Computed values

- OH-terminated amorphous HfO₂ (6.7 OH nm⁻²), diethylzinc adsorbed, 1.19 nm² periodic slab model: transition-state theory on optB88-vdW//r²SCAN+rVV10 (remark: not checked against measurements; one patch of a glass that a learned potential made) Arrhenius activation energy for molecular desorption (250 °C) 0.91 eV, decadic logarithm of the molecular desorption rate constant in s⁻¹ at 150 °C 6.3, decadic logarithm of the molecular desorption rate constant in s⁻¹ at 250 °C 8.4, decadic logarithm of the molecular desorption rate constant in s⁻¹ at 350 °C 9.8, decadic logarithm of the molecular desorption rate constant in s⁻¹ at 450 °C 10.8